Computed values

Q: What does MS0 give for Ca$_{2}$BiBr (space group R$\bar{3}$m)?
A: The heat of formation is -1.3 eV atom⁻¹.

Task: estimate the GGA-PBEsol result for NiPtGeO$_{6}$ (space group Cm) (remark: doubtful: it includes the strain energy of another functional's geometry).
Answer: heat of formation -0.9 eV atom⁻¹